First-principles data

formula  space group  case  method  result  experimental value
monoclinic Ta2S5  C2/c  -  r2SCAN+rVV10  density 5.96 g cm⁻³; energy relative to competing phases 158 meV per atom; crystal binding energy relative to isolated atoms 5.49 eV atom⁻¹  -
La3GaP4  R3m  -  r2SCAN+rVV10  density 4.81 g cm⁻³; energy relative to competing phases 193 meV per atom; crystal binding energy relative to isolated atoms 5.04 eV atom⁻¹  -
trigonal Rh2Si2Se  P-3m1  -  r2SCAN+rVV10  density 7.00 g cm⁻³; energy relative to competing phases 219 meV per atom; crystal binding energy relative to isolated atoms 5.33 eV atom⁻¹; Fermi-level density of states 0.31 per eV per atom  -
orthorhombic Ca3SiSe5  Pnma  -  DFT-r2SCAN  density 3.90 g cm⁻³; energy relative to competing phases 129 meV per atom; crystal binding energy relative to isolated atoms 4.21 eV atom⁻¹  -
cubic MnTi2Sc  F-43m  treated as non-magnetic  DFT-r2SCAN  density 5.02 g cm⁻³; crystal binding energy relative to isolated atoms 3.81 eV atom⁻¹; Fermi-level density of states 1.895 per eV per atom  -
rhombohedral Fe4NaN4  R-3m  -  DFT-r2SCAN  density 4.96 g cm⁻³; energy relative to competing phases 31 meV per atom; crystal binding energy relative to isolated atoms 4.47 eV atom⁻¹; Fermi-level density of states 0.13 per eV per atom  -
trigonal Nb3CaNaTe3O18  P-3m1  -  DFT-r2SCAN  density 4.86 g cm⁻³; energy relative to competing phases 76 meV per atom; crystal binding energy relative to isolated atoms 5.07 eV atom⁻¹  -
Ba2CaY2C3  P21/m  -  DFT-r2SCAN  density 3.58 g cm⁻³; energy relative to competing phases 56 meV per atom; crystal binding energy relative to isolated atoms 4.90 eV atom⁻¹; Fermi-level density of states 0.46 per eV per atom  -
Mn3CoAl10  P63/mmc  -  DFT-r2SCAN  density 4.09 g cm⁻³; energy relative to competing phases -7 meV per atom; crystal binding energy relative to isolated atoms 3.88 eV atom⁻¹; Fermi-level density of states 0.35 per eV per atom  -
orthorhombic RbBF4  Pnma  -  DFT-r2SCAN  density 3.15 g cm⁻³; energy relative to competing phases -299 meV per atom; crystal binding energy relative to isolated atoms 5.00 eV atom⁻¹  -
rhombohedral Bi2Sn3  R-3m  -  r2SCAN+rVV10  density 7.17 g cm⁻³; energy relative to competing phases 48 meV per atom; crystal binding energy relative to isolated atoms 3.05 eV atom⁻¹; Fermi-level density of states 0.09 per eV per atom  -
tetragonal V3LaO6  P42  -  r2SCAN+U  density 5.78 g cm⁻³; energy relative to competing phases 63 meV per atom  -
LaCu3O2(CO3)  P-1  -  r2SCAN+rVV10  density 5.49 g cm⁻³; energy relative to competing phases 47 meV per atom; crystal binding energy relative to isolated atoms 5.54 eV atom⁻¹  -
trigonal Pd2CoTe2  P321  -  DFT-r2SCAN  density 8.46 g cm⁻³; crystal binding energy relative to isolated atoms 3.68 eV atom⁻¹; Fermi-level density of states 0.439 per eV per atom  -
monoclinic BiS2  C2/m  -  r2SCAN+rVV10  density 6.29 g cm⁻³; energy relative to competing phases 11 meV per atom; crystal binding energy relative to isolated atoms 3.27 eV atom⁻¹  -
monoclinic AuCoCuSe3  P21/c  -  r2SCAN+rVV10  density 8.72 g cm⁻³; energy relative to competing phases 55 meV per atom; crystal binding energy relative to isolated atoms 3.72 eV atom⁻¹; Fermi-level density of states 0.28 per eV per atom  -
monoclinic B  C2  treated as non-magnetic  DFT-r2SCAN  density 2.40 g cm⁻³; crystal binding energy relative to isolated atoms 6.12 eV atom⁻¹; Fermi-level density of states 0.196 per eV per atom  B (phase not stated): cohesive energy = 562.7 kJ/mol (enthalpy of atomisation); B (β-rhombohedral, R-3m): density = 2340 kg/m³
orthorhombic Hf2PdO6  Pca21  -  DFT-r2SCAN  density 9.18 g cm⁻³; energy relative to competing phases 33 meV per atom; crystal binding energy relative to isolated atoms 6.41 eV atom⁻¹  -
orthorhombic CoZn2F6  Pbcn  -  r2SCAN+U  density 4.91 g cm⁻³; energy relative to competing phases 9 meV per atom  -
monoclinic GeSb2Se5  P21/c  -  r2SCAN+rVV10  density 5.22 g cm⁻³; crystal binding energy relative to isolated atoms 3.17 eV atom⁻¹  -
monoclinic Sb2SiS6  P2/c  -  r2SCAN+rVV10  density 3.33 g cm⁻³; energy relative to competing phases 74 meV per atom; crystal binding energy relative to isolated atoms 3.56 eV atom⁻¹  -
ZnCoO2  P3m1  -  r2SCAN+U  density 5.46 g cm⁻³; energy relative to competing phases 5 meV per atom  -
Cs4TiF10  C2  -  DFT-r2SCAN  density 3.97 g cm⁻³; energy relative to competing phases 66 meV per atom; crystal binding energy relative to isolated atoms 3.96 eV atom⁻¹  -
orthorhombic WCrDyO6  Pna21  -  r2SCAN+U  density 7.99 g cm⁻³; energy relative to competing phases -27 meV per atom  -